Simulation summary

| formula | symmetry | case | functional | remark | result |
|---|---|---|---|---|---|
| Ti4SnS5Se5 | P3m1, trigonal | - | rVV10 | - | density of states within about 0.4 eV of the Fermi energy 0.362 states/eV per atom; shear modulus (VRH average) 21.39 GPa; modulus of elasticity (Hill average) 53.95 GPa; C11 114.1 GPa; C12 28.74 GPa; C13 15.63 GPa |
| HfPdZn4 | P4/mmm, tetragonal | - | DFT-PBEsol | - | ρ × λ parallel to the c axis 20.03 10⁻¹⁶ Ω m² |
| In5PAsSb3 | R3m, rhombohedral | - | r2SCAN+D4 | doubtful: it includes the strain energy of another functional's geometry | formation energy -0.24 eV/atom |
| Hf2ZnN | P63/mmc | at 6 GPa | DFT (LDA) | - | density of states within about 0.2 eV of the Fermi energy 0.421 states/eV per atom |
| Sc4Mo4Sn3Ge | I4mm, tetragonal | - | DFT-r2SCAN | - | D_calc 7.010 g/cm^3; average distance from each atom to its closest neighbor 2.791 Å; a-axis length 5.554 Å; cell length c 15.24 Å; average distance from the Mo site to its 12 nearest neighbors 2.971 Å |
| Zn3MoO6 | R3, rhombohedral | - | DFT-HSE06 | doubtful: it includes the strain energy of another functional's geometry | formation energy -1.61 eV/atom |
| La3Y2Si2O12 | C2/m | - | DFT-HSE06 | - | atomic volume 13.4 Å3/atom |
| PtPd2 | P-3m1, trigonal | (0001) plane strained biaxially by +2% | EAM (force field) | - | elastic strain energy 11.84 meV/atom; ⟨σ_∥⟩ (tension positive) 6.075 GPa |
| Hf4Ir4BiSb3 | P-43m, cubic | - | DFT-HSE06 | - | formation energy -1.06 eV/atom |
| A15 V3Au | Pm-3n | - | DFT-PBEsol | - | density of states within about 0.4 eV of the Fermi energy 1.411 states/eV per atom |
| Sb2Se2Te | R3m, rhombohedral | uniaxially strained by -1% along [0001] | PET-OMat-S+D3(BJ) (machine-learned potential) | without LO-TO splitting | highest optical phonon frequency at Γ 189 cm^-1 |
| AlZr4InC2 | P-6m2, hexagonal | - | DFT-r2SCAN | - | calculated electronic band gap 0.00 eV |